{"formula": "(101)-oriented alpha-cristobalite SiO2 with 4.9 Q3 Si-OH surface sites per nm²", "case": "band of the skeletal bend at Mo bonded to three N and O (mixed with the Mo-N stretch of N bonded to C and Mo; skeletal bend at C bonded to three C and N; the higher in wavenumber of 2 such; one mode per cell) at the reacting site after the step O-H* + Mo(NtBu)2(NMe2)2 → O-Mo(NtBu)2(NMe2)* + HNMe2, 1.6 nm² per periodic cell", "xc": "rev-vdW-DF2", "remark": "not checked against measurements; the product may have lower forms", "absolute IR intensity A per cell (E-field perpendicular to the surface) [km/mol]": 5.7}